According to r2SCAN, Sc7Zr2 (space group Cmcm) has a volume of 24.4 Å3/atom.